Relaxed structures from a DFT study of one Ga atom on free-standing monolayer 1H-WS2 with two neighbouring empty S columns

They can include metastable forms and reference structures, such as a clean host or a free molecule. Learned potentials proposed many of the starting structures, and made any amorphous part.

A slab (GaS50W27, net moment 1 μB), relaxed in r2SCAN+rVV10:
78
Lattice="14.2655 8.2362 0 -14.2655 8.2362 0 0 0 17" pbc="T T F"
S 0.907 0.587 6.328
S -5.529 4.149 6.345
S 3.98 4.143 6.285
S -2.345 4.188 6.333
S 7.199 4.165 6.322
S -10.437 6.897 6.304
S -7.174 6.905 6.343
S -3.955 6.915 6.333
S 5.621 6.897 6.332
S -8.71 9.618 6.275
S -2.325 9.641 6.334
S 0.841 9.599 6.345
S 4.005 9.602 6.336
S 7.212 9.639 6.341
S -5.505 9.653 6.317
S -3.854 12.413 6.338
S -0.683 12.401 6.321
S 2.387 12.375 6.324
S 5.553 12.372 6.34
S -2.124 15.191 6.331
S 0.738 3.978 6.364
S 2.401 6.811 6.359
S -0.762 6.88 6.352
S 8.865 6.929 6.356
S 10.486 9.672 6.37
W 4.067 2.36 7.839
W 0.232 2.268 7.933
W -2.254 2.481 7.946
W 2.405 4.945 7.904
W -7.134 5.061 7.895
W -3.97 5.101 7.907
W -0.783 5.064 7.935
W 5.585 5.057 7.87
W -12.092 7.464 7.908
W -8.808 7.837 7.876
W -5.551 7.831 7.884
W -2.355 7.815 7.905
W 0.827 7.773 7.91
W 4.008 7.768 7.897
W 7.225 7.81 7.896
W 10.502 7.835 7.909
W -7.111 10.545 7.858
W -0.732 10.542 7.902
W 2.421 10.52 7.902
W 5.589 10.531 7.898
W -3.909 10.567 7.889
W 8.792 10.562 7.91
W -5.456 13.313 7.884
W -2.229 13.328 7.898
W 0.859 13.308 7.899
W 3.946 13.293 7.898
W -0.389 15.742 7.907
S 7.187 4.149 9.423
S 2.416 6.812 9.449
S -7.181 6.921 9.425
S 5.62 6.871 9.447
S 8.851 6.91 9.437
S -8.749 9.651 9.438
S -5.531 9.662 9.438
S -3.867 12.408 9.442
S 0.894 0.536 9.528
S 0.766 4 9.489
S 3.994 4.086 9.452
S -5.546 4.159 9.462
S -2.382 4.234 9.522
S -10.412 6.904 9.487
S -3.976 6.933 9.462
S -0.765 6.905 9.483
S 0.842 9.607 9.465
S 4.008 9.6 9.462
S 7.199 9.632 9.46
S -2.338 9.65 9.462
S 10.445 9.655 9.475
S -0.685 12.401 9.477
S 2.39 12.38 9.475
S 5.554 12.374 9.453
S -2.129 15.177 9.484
Ga -1.141 1.844 10.725

A slab (GaS50W27, net moment 1 μB), relaxed in r2SCAN+rVV10:
78
Lattice="14.2655 8.2362 0 -14.2655 8.2362 0 0 0 17" pbc="T T F"
S -2.191 15.187 6.749
S 0.91 0.55 6.812
S -5.533 4.172 6.801
S -2.34 4.159 6.784
S 4.007 4.152 6.781
S 7.212 4.163 6.773
S -0.75 6.848 6.807
S 2.404 6.792 6.827
S -10.492 6.94 6.842
S -7.189 6.923 6.831
S -3.945 6.905 6.791
S 5.615 6.915 6.773
S 8.829 6.93 6.769
S -8.681 9.63 6.786
S -5.48 9.639 6.776
S -2.302 9.629 6.779
S 0.848 9.596 6.8
S 4.004 9.612 6.791
S 7.193 9.666 6.778
S 10.437 9.679 6.781
S -3.854 12.404 6.766
S -0.671 12.419 6.777
S 2.41 12.381 6.788
S 5.55 12.4 6.808
S 0.763 3.914 6.856
W 5.624 5.095 8.334
W 7.218 7.831 8.326
W 10.44 7.851 8.321
W -7.051 10.556 8.336
W -3.883 10.565 8.328
W -0.722 10.55 8.347
W 8.784 10.569 8.344
W -5.449 13.322 8.316
W -2.254 13.332 8.324
W 0.205 2.203 8.424
W -2.269 2.414 8.364
W 4.205 2.438 8.412
W 2.431 4.936 8.387
W -0.768 5.029 8.389
W -7.131 5.07 8.365
W -3.95 5.088 8.361
W -12.213 7.367 8.433
W -5.53 7.824 8.353
W -2.339 7.801 8.356
W 0.828 7.764 8.365
W 4.013 7.777 8.351
W -8.793 7.867 8.389
W 2.426 10.52 8.361
W 5.587 10.547 8.354
W 0.918 13.316 8.365
W 3.959 13.298 8.388
W -0.578 15.941 8.358
Ga 2.462 1.554 9.854
S -5.529 4.156 9.914
S 7.234 4.177 9.886
S 2.417 6.821 9.908
S -7.158 6.919 9.908
S -3.948 6.913 9.922
S -0.76 6.877 9.933
S 5.64 6.915 9.898
S 8.83 6.923 9.866
S -2.317 9.648 9.906
S 0.838 9.606 9.915
S 4.012 9.604 9.919
S 7.203 9.644 9.904
S -5.469 9.661 9.9
S 10.435 9.656 9.911
S -3.862 12.41 9.872
S -0.695 12.426 9.914
S 5.568 12.375 9.93
S -2.252 15.16 9.899
S 0.776 3.981 9.976
S -2.362 4.151 9.956
S 4.086 4.226 9.972
S -10.427 6.907 9.987
S -8.586 9.663 9.971
S 2.395 12.364 9.953
S 0.625 0.362 10.251

A slab (GaS50W27, net moment 1 μB), relaxed in r2SCAN+rVV10:
78
Lattice="14.2655 8.2362 0 -14.2655 8.2362 0 0 0 17" pbc="T T F"
Ga 3.82 2.208 5.982
S 2.144 1.24 7.832
S 3.927 4.11 7.847
S 7.154 4.132 7.847
S 12.083 6.976 7.829
S -8.745 9.583 7.848
S -2.333 3.998 7.874
S 0.731 3.998 7.85
S -5.533 4.104 7.865
S -3.956 6.843 7.864
S -0.8 6.845 7.862
S 2.355 6.845 7.857
S -10.441 6.873 7.852
S -7.162 6.854 7.858
S 5.557 6.872 7.86
S 8.784 6.89 7.863
S -5.537 9.614 7.86
S -2.355 9.639 7.864
S 0.787 9.63 7.864
S 3.948 9.627 7.864
S 7.17 9.615 7.864
S 10.449 9.605 7.863
S -3.908 12.399 7.863
S 5.526 12.359 7.863
S -0.724 12.483 7.862
S 2.295 12.454 7.874
W -2.178 2.148 9.42
W 0.613 2.16 9.405
W 3.876 2.24 9.387
W -7.141 5.027 9.419
W -3.942 4.994 9.421
W -0.791 4.981 9.414
W 2.333 4.984 9.406
W 5.549 5.021 9.405
W 8.751 5.053 9.412
W -12.094 7.693 9.405
W -8.785 7.766 9.406
W -5.559 7.772 9.415
W -2.374 7.783 9.42
W 0.782 7.777 9.418
W 3.951 7.775 9.415
W 7.166 7.782 9.417
W 10.411 7.797 9.421
W -7.144 10.533 9.405
W 5.553 10.527 9.42
W 8.779 10.515 9.422
W -3.944 10.552 9.416
W -0.771 10.582 9.421
W 2.353 10.563 9.421
W 3.916 13.299 9.415
W -2.309 13.353 9.421
W 0.769 13.51 9.42
W -0.735 16.043 9.425
S 3.93 4.07 10.942
S -8.778 9.606 10.942
S 2.193 1.269 10.952
S -2.325 3.998 10.965
S 0.746 3.987 10.964
S -5.535 4.106 10.978
S 7.138 4.122 10.965
S -3.96 6.846 10.974
S -0.797 6.84 10.974
S 2.36 6.829 10.97
S -10.444 6.891 10.963
S -7.173 6.867 10.97
S 5.554 6.856 10.965
S 8.778 6.883 10.971
S 12.078 6.973 11.018
S -5.553 9.619 10.965
S -2.36 9.639 10.976
S 0.788 9.627 10.978
S 3.949 9.622 10.975
S 7.168 9.611 10.976
S 10.449 9.605 10.98
S -3.917 12.397 10.972
S 5.523 12.364 10.975
S -0.724 12.482 10.981
S 2.299 12.46 10.966

A slab (GaS50W27, net moment 1 μB), relaxed in r2SCAN+rVV10:
78
Lattice="14.2655 8.2362 0 -14.2655 8.2362 0 0 0 17" pbc="T T F"
S -2.346 4.038 6.898
S 0.747 3.972 6.94
S -5.554 4.133 6.901
S 3.933 4.089 6.897
S -0.794 6.819 6.916
S 2.359 6.819 6.906
S -7.16 6.873 6.911
S -3.958 6.854 6.901
S 5.549 6.855 6.891
S 8.747 6.883 6.889
S 12.045 6.999 6.904
S -8.756 9.598 6.904
S -5.531 9.625 6.902
S -2.359 9.624 6.908
S 0.795 9.604 6.919
S 3.961 9.6 6.908
S 7.137 9.62 6.894
S 10.37 9.637 6.891
S -7.113 12.357 6.892
S -3.874 12.419 6.929
S 2.376 12.388 6.943
S 5.517 12.374 6.935
S 2.192 1.274 6.957
S -10.418 6.866 6.958
S -0.713 12.443 6.956
W 5.546 5.018 8.447
W 10.335 7.815 8.446
W 13.346 8.201 8.446
W -2.296 2.212 8.46
W 0.643 2.175 8.52
W 3.917 2.268 8.463
W -7.139 5.043 8.474
W -3.954 5.013 8.462
W -0.801 4.962 8.478
W 2.355 4.98 8.473
W 8.748 5.059 8.453
W -11.975 7.726 8.549
W -8.751 7.78 8.481
W -5.548 7.784 8.461
W -2.375 7.771 8.464
W 0.788 7.751 8.47
W 3.956 7.754 8.459
W 7.146 7.782 8.45
W -7.137 10.526 8.453
W -0.783 10.537 8.479
W 2.387 10.511 8.483
W 5.549 10.517 8.471
W 8.729 10.538 8.454
W -3.937 10.553 8.465
W 3.931 13.281 8.522
W -2.285 13.369 8.502
W 0.861 13.245 8.572
S -2.364 4.031 10.035
S -5.544 4.122 10.023
S 3.961 4.095 10.015
S -0.8 6.826 10.025
S 2.37 6.824 10.026
S 5.557 6.848 10.008
S -7.139 6.878 10.03
S -3.96 6.852 10.021
S 8.744 6.885 10.013
S -8.736 9.619 10.017
S -5.54 9.627 10.014
S -2.374 9.61 10.028
S 0.787 9.584 10.032
S 3.973 9.577 10.031
S 7.151 9.607 10.02
S 10.355 9.634 10.016
S 5.555 12.349 10.046
S -7.117 12.36 10.006
S -3.917 12.41 10.018
S 2.314 1.355 10.053
S 0.751 4.016 10.054
S -10.345 6.889 10.079
S 11.969 7.048 10.063
S 2.389 12.309 10.105
S -0.771 12.361 10.08
Ga 0.408 15.196 10.111

A slab (GaS50W27, net moment 1 μB), relaxed in r2SCAN+rVV10:
78
Lattice="14.2655 8.2362 0 -14.2655 8.2362 0 0 0 17" pbc="T T F"
S 11.848 6.878 6.778
S -2.393 4.153 6.901
S -10.303 6.799 6.9
S 10.316 9.683 6.907
S 0.716 4.001 6.962
S 3.912 4.033 7.005
S -5.563 4.149 6.955
S 7.12 4.135 7
S 2.358 6.809 6.994
S 5.528 6.834 6.999
S -7.129 6.887 6.958
S -3.964 6.916 6.959
S -0.797 6.886 6.964
S 8.72 6.892 6.966
S -12.109 9.479 7.016
S -8.786 9.631 6.982
S 0.803 9.626 6.996
S 3.953 9.592 6.995
S 7.125 9.604 6.972
S -5.554 9.663 6.988
S -2.351 9.676 6.987
S 5.547 12.339 6.981
S -3.907 12.416 6.998
S 2.372 12.404 6.994
S -0.672 12.486 7.032
Ga 13.159 8.455 7.703
W 0.47 2.212 8.529
W -2.328 2.385 8.451
W 2.315 4.944 8.54
W -0.825 5.019 8.504
W -7.135 5.052 8.525
W -3.967 5.069 8.508
W 8.741 5.073 8.541
W -11.864 7.603 8.508
W -8.732 7.786 8.51
W -5.55 7.812 8.529
W -2.377 7.817 8.529
W 0.785 7.771 8.541
W 7.137 7.779 8.542
W 10.347 7.87 8.465
W -10.423 10.427 8.53
W 5.552 10.511 8.547
W -3.945 10.578 8.547
W 8.724 10.553 8.506
W 3.967 13.268 8.546
W -2.285 13.361 8.541
W 5.511 5.003 8.563
W 3.945 7.748 8.556
W -7.166 10.538 8.551
W 2.383 10.53 8.557
W -0.757 10.575 8.558
W 0.906 13.387 8.639
W 0.149 15.689 9.587
S 12.056 7.023 10.031
S 10.4 9.675 10.037
S 0.676 3.989 10.081
S 3.883 4.017 10.095
S -5.541 4.14 10.074
S -2.378 4.109 10.08
S 7.134 4.134 10.107
S 2.346 6.8 10.1
S 5.542 6.844 10.111
S -10.308 6.874 10.099
S -7.139 6.889 10.083
S -3.963 6.891 10.085
S -0.809 6.858 10.083
S 8.786 6.921 10.071
S -8.796 9.595 10.086
S -5.551 9.645 10.097
S 0.797 9.607 10.11
S 3.964 9.591 10.114
S 7.163 9.616 10.096
S -2.361 9.653 10.103
S -3.908 12.431 10.09
S -0.732 12.446 10.131
S 5.566 12.352 10.101
S 1.766 1.024 10.222
S 2.396 12.38 10.157

A slab (GaS50W27, net moment 1 μB), relaxed in r2SCAN+rVV10:
78
Lattice="14.2655 8.2362 0 -14.2655 8.2362 0 0 0 17" pbc="T T F"
S 2.194 1.281 6.404
S -2.333 4 6.409
S 0.737 3.992 6.398
S -5.543 4.122 6.391
S 3.926 4.095 6.375
S 7.129 4.133 6.371
S -3.959 6.846 6.39
S -0.8 6.838 6.394
S 2.353 6.845 6.386
S -10.454 6.902 6.397
S -7.175 6.877 6.386
S 5.538 6.881 6.378
S 8.76 6.898 6.377
S 12.058 6.979 6.368
S -8.77 9.614 6.375
S -5.551 9.617 6.378
S -2.36 9.638 6.385
S 0.783 9.636 6.392
S 3.935 9.646 6.389
S 7.152 9.634 6.385
S 10.436 9.625 6.391
S -3.925 12.399 6.378
S 5.508 12.385 6.394
S -0.726 12.487 6.392
S 2.284 12.477 6.409
W 3.904 2.27 7.938
W -7.152 5.046 7.946
W 2.345 4.99 7.941
W 5.53 5.036 7.929
W 8.733 5.059 7.927
W -8.785 7.796 7.941
W -5.561 7.78 7.939
W -2.378 7.785 7.946
W 0.779 7.781 7.946
W 3.942 7.791 7.939
W 7.147 7.795 7.934
W 10.382 7.805 7.939
W -7.154 10.532 7.929
W 5.538 10.545 7.946
W 8.761 10.529 7.946
W -3.955 10.553 7.934
W -0.78 10.584 7.946
W -2.329 13.351 7.94
W -2.197 2.162 7.962
W 0.628 2.158 7.957
W -3.947 5.002 7.952
W -0.791 4.979 7.956
W -12.094 7.721 7.957
W 13.512 7.826 7.987
W 2.344 10.578 7.952
W 3.903 13.322 7.955
W 0.764 13.515 7.962
S 2.255 1.316 9.509
S -2.336 4.007 9.503
S 0.752 4.001 9.505
S -5.548 4.119 9.504
S 3.94 4.103 9.49
S 7.131 4.134 9.483
S -0.801 6.847 9.504
S 2.359 6.844 9.498
S -10.438 6.911 9.506
S -7.173 6.883 9.498
S -3.964 6.855 9.501
S 5.543 6.874 9.488
S 8.751 6.889 9.486
S 11.99 6.941 9.534
S -8.756 9.623 9.49
S -5.555 9.625 9.488
S -2.371 9.643 9.497
S 0.779 9.633 9.504
S 3.939 9.637 9.501
S 7.151 9.623 9.497
S 10.42 9.612 9.502
S -3.938 12.395 9.486
S 5.515 12.38 9.504
S -0.744 12.479 9.502
S 2.289 12.47 9.504
Ga 0.167 0.14 10.632

A slab (GaS50W27, net moment 1 μB), relaxed in r2SCAN+rVV10:
78
Lattice="14.2655 8.2362 0 -14.2655 8.2362 0 0 0 17" pbc="T T F"
S -2.172 15.154 6.712
S 0.851 0.572 6.8
S 3.989 4.133 6.796
S -5.541 4.17 6.796
S -2.34 4.195 6.771
S 7.198 4.163 6.77
S 2.404 6.798 6.831
S -10.487 6.948 6.825
S -7.201 6.923 6.828
S -3.959 6.911 6.789
S -0.754 6.866 6.806
S 5.609 6.91 6.776
S 8.836 6.928 6.764
S -8.721 9.635 6.794
S -5.506 9.639 6.771
S -2.32 9.623 6.777
S 0.847 9.59 6.799
S 3.999 9.613 6.792
S 7.193 9.663 6.775
S 10.463 9.683 6.779
S -3.869 12.39 6.758
S -0.684 12.381 6.754
S 2.388 12.389 6.789
S 5.53 12.403 6.812
S 0.767 3.953 6.858
W 5.613 5.086 8.334
W -5.547 7.827 8.35
W 7.221 7.828 8.323
W 10.471 7.835 8.305
W -0.733 10.534 8.345
W -7.08 10.558 8.33
W -3.904 10.559 8.326
W 8.787 10.566 8.338
W -5.453 13.319 8.309
W -2.252 13.304 8.313
W 0.832 13.298 8.349
W -0.475 15.703 8.293
W 0.184 2.241 8.415
W 4.127 2.406 8.422
W -2.257 2.472 8.358
W 2.428 4.946 8.398
W -7.141 5.069 8.362
W -3.966 5.097 8.357
W -0.775 5.052 8.388
W -12.178 7.459 8.409
W -2.352 7.804 8.356
W 0.826 7.768 8.37
W 4.008 7.78 8.355
W -8.812 7.863 8.385
W 2.417 10.524 8.36
W 5.581 10.546 8.352
W 3.926 13.316 8.382
S -5.537 4.151 9.909
S 7.225 4.177 9.88
S 2.416 6.831 9.919
S -7.171 6.918 9.904
S -3.964 6.918 9.92
S -0.769 6.891 9.937
S 5.641 6.91 9.895
S 8.85 6.923 9.855
S -2.336 9.644 9.905
S 0.836 9.607 9.917
S 4.008 9.611 9.919
S 7.206 9.642 9.898
S 10.457 9.65 9.887
S -5.497 9.662 9.897
S -3.872 12.405 9.871
S -0.712 12.395 9.919
S 2.367 12.38 9.937
S 5.546 12.382 9.919
S -2.193 15.16 9.874
S 0.762 3.983 9.974
S -2.368 4.182 9.962
S 4.073 4.208 9.969
S -10.449 6.927 9.986
S -8.626 9.671 9.962
S 0.572 0.449 10.103
Ga 2.581 1.609 10.289

A slab (GaS50W27, net moment 1 μB), relaxed in r2SCAN+rVV10:
78
Lattice="14.2655 8.2362 0 -14.2655 8.2362 0 0 0 17" pbc="T T F"
Ga 2.606 1.621 6.697
S 0.59 0.451 6.924
S 0.772 3.981 7.046
S 4.079 4.212 7.047
S -10.441 6.927 7.029
S -5.528 4.152 7.106
S -2.358 4.183 7.054
S 7.232 4.178 7.136
S 2.424 6.833 7.098
S -7.163 6.919 7.111
S -3.955 6.919 7.095
S -0.76 6.892 7.08
S 5.648 6.911 7.121
S -2.327 9.645 7.111
S 0.844 9.608 7.1
S 4.016 9.612 7.097
S 7.215 9.643 7.118
S -8.619 9.671 7.054
S -5.489 9.663 7.119
S 10.466 9.65 7.127
S -3.864 12.406 7.146
S -0.704 12.396 7.098
S 2.374 12.381 7.08
S 5.555 12.382 7.096
S -2.184 15.159 7.141
S 8.858 6.924 7.16
W 0.194 2.243 8.605
W 4.134 2.411 8.594
W 2.436 4.948 8.62
W -0.765 5.053 8.63
W -12.171 7.458 8.607
W 0.834 7.77 8.648
W -8.805 7.864 8.629
W 3.936 13.316 8.634
W -2.247 2.473 8.657
W -7.133 5.07 8.653
W -3.957 5.098 8.658
W 5.621 5.087 8.683
W -5.539 7.828 8.665
W -2.344 7.805 8.66
W 4.016 7.782 8.662
W 7.23 7.829 8.692
W 10.48 7.835 8.71
W -0.725 10.534 8.672
W 2.425 10.525 8.657
W 5.59 10.547 8.664
W -7.073 10.559 8.686
W -3.896 10.559 8.69
W 8.796 10.567 8.677
W -5.446 13.32 8.706
W -2.243 13.305 8.703
W 0.84 13.297 8.668
W -0.465 15.704 8.722
S 0.86 0.57 10.218
S 0.776 3.955 10.161
S 3.998 4.135 10.222
S -5.533 4.171 10.219
S -2.332 4.195 10.245
S 7.206 4.163 10.246
S 2.413 6.8 10.186
S -10.476 6.947 10.19
S -7.193 6.924 10.187
S -3.951 6.912 10.227
S -0.746 6.867 10.211
S 5.618 6.912 10.24
S -8.714 9.636 10.222
S -5.499 9.64 10.244
S -2.313 9.623 10.239
S 0.855 9.592 10.218
S 4.008 9.615 10.225
S 7.202 9.664 10.24
S 10.473 9.683 10.236
S 2.398 12.39 10.228
S 5.54 12.404 10.204
S 8.844 6.929 10.251
S -3.861 12.391 10.258
S -0.676 12.381 10.264
S -2.165 15.156 10.303
